DFT results

crystal & symmetry & case & theory & remark & result \\
\hline
AlN (aluminum nitride) & - & Zn–Mg complex ($\mathrm{Zn_{Al}}$–$\mathrm{Mg_{Al}}$), charge +1, spin 3/2, about C1 symmetry, nucleus: N with 3 Al at 1.88 to 1.92 Å and 1 Zn at 2.02 Å, 6.11 Å from the atom with the most spin & r2SCAN on HSE06 geometries & the ground state is unsure & C$_{Q}$(¹⁴N) 3.37 MHz; site spin magnetisation (Voronoi-cell integration) 0.364 electrons \\
the aqueous cleavage of the Ge-Si bond of Ge(SiH3)(OH)2-SiH3 (a cluster model of SiGe) by HF & - & 2 further explicit waters, etchant at 1 mol/L, direct path with no adduct & ωB97M-V/SMD//B3LYP-D4 & this method missed its lab check & G$_{rel}$ of the reactant complex (RC) at 25 °C, with the infinitely separated reactants set to zero 20.3 kJ mol⁻¹; Gibbs energy of the first transition state relative to the separated reactants (Ge-F forms, Ge-Si breaks and 2 H transfers, 25 °C) 157.8 kJ/mol; ΔG(separated reactants → intermediate) at 25 °C, with the bond cleaved and a new substituent on the central atom 146.8 kJ mol⁻¹; free energy of the second transition state (2 hydrogen transfers) with respect to the isolated reactants at 25 °C 147.6 kJ mol⁻¹; relative free energy of the product complex (PC) at 25 °C, with the sum of the isolated reactants set to zero -22.7 kJ mol⁻¹ \\
GaN (gallium nitride) & - & Li–Fe complex ($\mathrm{Li_{Ga}}$–$\mathrm{Fe_{Ga}}$), charge -2, spin 5/2, about Cs symmetry, nucleus: Ga with 4 N at 1.93 to 1.96 Å, 3.21 Å from the atom with the most spin, mean of 2 alike & r2SCAN on HSE06 geometries & the isotropic part lacks core polarization; in a test radical the isotropic part was over 25% off the all-electron value & isotropic hyperfine parameter a(⁶⁹Ga) 8.94 MHz; Ga-69 dipolar hyperfine constant A$_{dip}$ (A∥ = A$_{iso}$ + 2A_dip) 0.87 MHz \\
single molybdenum adatom on Al(111) whose surface layer is a quarter Pb & - & - & PBEsol & not checked against measurements; the adatom is metastable, as it's lower once it enters or rearranges the surface; functionals disagree on its spin; the added element's arrangement is assumed & hopping diffusion barrier E$_{hop}$ along the lowest-barrier direction 0.744 eV \\
initially clean W(110) with 3.5 O atoms added per nm² & - & recoil ejection of WO from the surface, kick along the outward normal to the group WO as a whole with ligands that it shared with its neighbours, which has 10 W-W and 2 O-W bonds to the surface and whose W lies 1.15 Å below the highest atom, 0.85 nm² cell at 0 K, one trajectory after a recoil of 11.77 eV, the departing fragment being the kicked atoms with any ligands that hung on them, less any that have broken away & r2SCAN molecular dynamics & - & Δz of the departing fragment at 195.16 fs 3.52 Å; Δz of the departing fragment at 267.15 fs 4.02 Å; Δz of the departing fragment at 363.15 fs 4.51 Å \\
bare TaN(100) in the cubic structure following fluorine adsorption, 10.4 × 10¹⁴ cm⁻² F added & - & removal of one surface atom as TaF(g), 0.77 nm² cell & rev-vdW-DF2//r2SCAN+rVV10 & not checked against measurements; an upper bound; r2SCAN+rVV10's magnetism here may be an artefact; the starting surface has a lower form & removal energy at the easiest site found, with any ligands taken from the surface 7.75 eV \\
bare Au(100) following iodine adsorption, 8.9 × 10¹⁴ cm⁻² I added & - & reaction I(g) → I(surface), 1.34 nm² cell & rev-vdW-DF2//r2SCAN+rVV10 & r2SCAN+rVV10 missed its lab check; a rebuilt layer, which a real surface needn't reach & average reaction energy from zero to this coverage -1.96 eV \\
amorphous InZnO_x (In/Zn = 2/1) & - & O atom (bonded to 3 In; 2.50 Å from the defect) at interstitial H (charge +1; as a hydroxyl; nearest metals In at 2.6 Å, In at 2.6 Å, In at 2.6 Å, In at 2.7 Å and Zn at 2.8 Å) & LAK on r2SCAN geometries & such values missed their lab check; a learned potential made the glass; includes a lasting rearrangement of the glass & ¹⁷O quadrupole coupling constant (C_Q) 4.68 MHz \\
hydroxylated α-cristobalite SiO$_{2}$(101) (single silanols, 4.9 OH/nm²) & - & band of the O-H stretch of weakly hydrogen-bonded OH bonded to Si (one mode per cell) at the reacting site before the step O-SiMe3* + SiH(NMe2)3 → O-SiH(NMe2)2* + SiMe3(NMe2) (earlier: SiMe3(NMe2) binds at O-H and loses NMe2 as HNMe2), 1.6 nm² cell & PBEsol & not checked against measurements & surface-normal component of the infrared intensity per cell 16 km/mol \\
amorphous In-Ga-Zn-O (In:Ga:Zn = 2:1:3) & - & O atom (bonded to 1 In, 1 Ga and 2 Zn; 2.64 Å from the defect) at an O vacancy holding one H (charge -1; as H on metal; the missing O was bonded to 2 In and 1 Ga; nearest metals In at 1.9 Å, Ga at 1.9 Å, In at 2.4 Å, Zn at 2.6 Å and Zn at 3.3 Å) & LAK on r2SCAN geometries & such values missed their lab check; a learned potential made the glass; it may ionize in a larger cell; metals trap two of the electrons, and in HSE06 such forms are almost never as stable as charge +1; the sign means little, as η is near 1 & ¹⁷O quadrupole coupling constant (C_Q) 3.55 MHz \\
theta-alumina & - & vacancy–N complex ($\mathrm{Vac_{Al}}$–$\mathrm{N_{O}}$), charge -2, spin 1, on the Al site with 4 O at a mean 1.77 Å and the O site with 3 Al at a mean 1.83 Å, about Cs symmetry, nucleus: Al with 6 O at 1.84 to 1.96 Å, part of the defect, 3.53 Å from the atom with the most spin & r2SCAN on HSE06 geometries & - & e²qQ/h of ²⁷Al 4.68 MHz; site spin magnetisation (Voronoi-cell integration) 0.000 electrons \\
monoclinic gallium oxide & - & Fe–Be complex ($\mathrm{Fe_{Ga}}$–$\mathrm{Be_{Ga}}$), charge 0, at a 6-fold site of Ga and a 4-fold site of Ga, C1 symmetry, local vibrational mode: the 2nd highest of 2 & PBEsol at r2SCAN's lattice & its lab check passed, but had no case like this; may lie within the host's longitudinal optical band & harmonic vibrational frequency 817 cm-1 \\
Cu (copper) & Fm$\bar{3}$m, #225 & brittle cleavage on a (100) plane containing an interstitial hydrogen layer, 3.92 H per nm² or 1 per 4 primitive cells of the plane, neutral cell, cut between atomic planes 1.79 Å apart & r2SCAN+rVV10 on r2SCAN geometries & not checked against measurements & Griffith work of fracture after relaxation (both fracture surfaces together) 3.64 J/m^2 \\
amorphous InGaO_x (In/Ga = 3/1) & - & O atom (bonded to 4 In at 2.08 to 2.25 Å), defect-free, quenched sample 6 & LAK on r2SCAN geometries & such values missed their lab check; a learned potential made the glass & ¹⁷O quadrupole coupling constant (C_Q) -1.86 MHz \\
Si2N2O & Cmc21 & F on O's site next to P on Si's site, charge +1, spin 1/2, about C1 symmetry, nucleus: O with 2 Si at 1.61 to 1.63 Å, 2.98 Å from the atom with the most spin & HSE06 & - & isotropic ¹⁷O hyperfine constant A$_{iso}$ -4.59 MHz; ¹⁷O anisotropic hfi parameter (A∥ − a)/2 -2.63 MHz; nuclear quadrupole coupling constant of ¹⁷O -5.21 MHz; nuclear quadrupole coupling asymmetry η 0.08; site spin magnetisation (Voronoi-cell integration) 0.028 electrons; spin-up minus spin-down s occupation in the atom's PAW sphere 0.001 electrons \\
fluorosilicate glass (SiOF) with 7 atomic percent fluorine (model composition Si$_{36}$F$_{8}$O$_{68}$) & - & reaction Si-O + HBr → Si-Br + H-O of one molecule with one Si-O bond, at one 1.62 Å bond picked as typical, with the attacked Si bonded to 4 O, and the leaving O to 2 Si at an angle of 150° to the bond & r2SCAN on r2SCAN+rVV10 geometries & barely checked against measurements; the glass is a bond-switching model; probably about 0.2 eV too low, to judge by coupled cluster on molecules & TS energy (relative to the isolated molecule and bare glass) 1.92 eV; reaction barrier measured from the molecule's most stable state beside the bond 1.73 eV \\